[r2SCAN+rVV10] SrPd5Sn3 [Cmcm]: elongation of the Wulff shape = 1.07, equilibrium morphology flatness = 1.06, Wulff area ratio A_{hkl}/A_total for the dominant form = 18 %, area-averaged γ of the equilibrium crystal shape (ECS) = 1.20 J/m^2, nanoparticle formation energy (size 5 nm) = -0.416 eV per atom, sphericity Ψ of the equilibrium particle shape = 0.96
[r2SCAN] Ca2GdO3 [P-3m1]: elongation of the Wulff shape = 1, equilibrium morphology flatness = 1.04, area-averaged γ of the equilibrium crystal shape (ECS) = 0.81 J/m^2, nanoparticle formation energy (size 5 nm) = -3.009 eV per atom, sphericity Ψ of the equilibrium particle shape = 0.87